DFT results

We ran rev-vdW-DF2//r2SCAN+rVV10 on the reaction NH2* + AcOH → OAc* + NH3 (AcOH = acetic acid) on amorphous Si₃N₄, surface groups: 4.3 NH₂/nm² + 4.3 NH/nm² (1.16 nm² supercell) (remark: r2SCAN+rVV10 missed its lab check on barriers; an unconfirmed saddle; its edge-sharing tetrahedra may be unusually reactive; one patch of a glass that a learned potential made; the slab has a lower form) and found that its activation energy from the adsorbed state is 0.81 eV and its transition-state energy referenced to the reactants at infinite separation is -0.13 eV.
We ran rev-vdW-DF2//r2SCAN+rVV10 on the reaction H* + H* → H2(g) (recombinative desorption) at an adatom and the nearest rest atom (Si-H and Si-H) on otherwise clean Si(111)-2×2 with adatoms (1.54 nm² cell) (remark: r2SCAN+rVV10 missed its lab check on barriers) and found that its ΔE‡ is 2.12 eV and its E_b,rev referenced to the adsorbed products is 0.72 eV.
We ran rev-vdW-DF2 on r2SCAN+rVV10 geometries on the reaction Ta-O + H2O → Ta-OH + H-O of one molecule with one Ta-O bond in Ta₂O₅ in non-crystalline form (attack on Ta bonded to 5 O, cleaving one typical 1.81 Å bond to O that bridges 2 Ta at 141°) (remark: barely checked against measurements; a learned potential made the glass; other bonds change too; probably about 0.2 eV too low, to judge by coupled cluster on molecules; the search is unsure in glasses with a metal; includes the molecule's move from another atom, where it may react more easily; the attacked bond doesn't fully break) and found that its activation energy relative to the molecule's lowest-energy state next to the bond is 1.28 eV.
We ran rev-vdW-DF2//r2SCAN+rVV10 on the reaction AlMe2(OiPr) → AlMe(OiPr)* + Me* (AlMe2(OiPr) = isopropoxodimethylaluminium) on pristine TiN(100) (1.16 nm² supercell) (remark: r2SCAN+rVV10 missed its lab check on barriers) and found that its activation energy from the adsorbed state is 1.95 eV and its transition-state energy referenced to the reactants at infinite separation is -0.49 eV.
We ran r2SCAN+rVV10 on the etch step *AlF + *F → AlF2(g) (the Al is an adatom, and takes F from the terrace) on Al(111) with 8.2 F per nm² on its terrace (1.10 nm² cell) (remark: not checked against measurements; other bonds change too) and found that its E_a from the initial state of the path is 0.12 eV and its reverse barrier height referenced to the adsorbed products is 0.48 eV.
We ran PBE0-D3(BJ) on r2SCAN+rVV10 geometries on the reaction Si-C + CH3OH → Si-OCH3 + H-C of one molecule with one Si-C bond in amorphous hydrogenated silicon carbonitride (a-SiCN:H) containing 39 at.% hydrogen (Si₃₆N₂₂C₂₈H₅₄ model) (at the bond with the lowest-energy activated complex found) (remark: barely checked against measurements; the glass is a bond-switching model; probably about 0.2 eV too low, to judge by coupled cluster on molecules) and found that its activation energy relative to the molecule's lowest-energy state next to the bond is 0.97 eV.
When the ligand transfer F* + Hacac → acac* + HF, which hands acac to a top Si atom (originally bonded to 3 O and 1 F) on low-cristobalite SiO₂(101) with 4.9 F per nm² (1.63 nm² surface cell) is calculated with RPBE//r2SCAN+rVV10 (remark: r2SCAN+rVV10 missed its lab check on barriers), the activation barrier relative to the adsorbed state is 1.37 eV, the energy of the TS referenced to the separated reactants is 1.58 eV and the reverse barrier height referenced to the adsorbed products is 0.51 eV.
We ran r2SCAN on r2SCAN+rVV10 geometries on the reaction Si-C + HF → Si-F + H-C of one molecule with one Si-C bond in H-containing amorphous SiBCN (8 at.% H, simulated as Si₂₈B₂₄N₅₄C₈H₁₀) (one site chosen for a low TS energy: bond length 1.82 Å, Si under attack bound to 3 N and 1 C, departing C bound to 1 B and 2 Si at 106° and 133° from the bond) (remark: barely checked against measurements; the glass is a bond-switching model; other bonds change too; this glass's gap and easiest reactions may be those of defects; probably about 0.2 eV too low, to judge by coupled cluster on molecules; the attacked bond doesn't fully break) and found that its activation energy relative to the molecule's lowest-energy state next to the bond is 0.19 eV.